Calculations on tetragonal Cu₄RuZr₅ [P4/mmm, #123] with DFT-r2SCAN yield a mean Bader basin volume (Zr) of 15.2 Å³, a mean Bader basin volume (Ru) of 22.2 Å³ and a mean Bader basin volume (Cu) of 18.8 Å³. Calculations on monoclinic AlCeRbS₄ [P2₁/m, #11] with r2SCAN+rVV10 yield a mean Bader basin volume (Rb) of 28.2 Å³, a mean Bader basin volume (Ce) of 18.7 Å³, a mean Bader basin volume (Al) of 4.8 Å³ and a mean Bader basin volume (S) of 32.2 Å³. With DFT-r2SCAN, we obtain for tetragonal CuMg₄Pt₅ [P4/mmm, #123] a mean Bader basin volume (Mg) of 5.1 Å³, a mean Bader basin volume (Pt) of 24.0 Å³ and a mean Bader basin volume (Cu) of 10.1 Å³. Calculations on tetragonal CuRh₂Sn [P4/mmm, #123] with DFT-r2SCAN yield a mean Bader basin volume (Rh) of 16.5 Å³, a mean Bader basin volume (Cu) of 11.3 Å³ and a mean Bader basin volume (Sn) of 14.3 Å³. Calculations on rhombohedral As₃AuLa₈Te₄ [R3̄m, #166] with r2SCAN+rVV10 yield a mean Bader basin volume (La) of 23.9 Å³, a mean Bader basin volume (Au) of 38.1 Å³, a mean Bader basin volume (As) of 36.0 Å³ and a mean Bader basin volume (Te) of 42.4 Å³. Calculations on monoclinic As₄Ni₃PdZr₃ [Pm, #6] with DFT-r2SCAN yield a mean Bader basin volume (Zr) of 13.8 Å³, a mean Bader basin volume (Ni) of 13.2 Å³, a mean Bader basin volume (Pd) of 19.1 Å³ and a mean Bader basin volume (As) of 21.1 Å³. Calculations on orthorhombic Al₂Bi₆Ca₅ [Pbam, #55] with r2SCAN+rVV10 yield a mean Bader basin volume (Ca) of 15.4 Å³, a mean Bader basin volume (Al) of 14.9 Å³ and a mean Bader basin volume (Bi) of 48.3 Å³. With DFT-r2SCAN, we obtain for cubic CuEu [Pm3̄m, #221] a mean Bader basin volume (Eu) of 21.3 Å³ and a mean Bader basin volume (Cu) of 25.5 Å³.